r²SCAN molecular dynamics predicts that one impact of a neutral 25 eV Ne atom on F-passivated 2×1 Si(100) surface with each dimer atom capped by a single F (normal-incidence trajectory, lateral offset 1.31 Å from Si (2.5 Å below top) and 0.63 Å from Si (3.9 Å below top), T = 0 K) (remark: one trajectory, not a mean) has a max. Ne depth relative to the highest host atom (positive below, negative above) of 3.58 angstrom, a closest approach d_min of the incident particle to any F atom of 2.10 angstrom, a closest approach d_min of the incident particle to any Si atom of 1.30 angstrom, a maximum recoil energy of any Si target atom of 10.43 eV and a maximum recoil energy of any F target atom of 0.26 eV.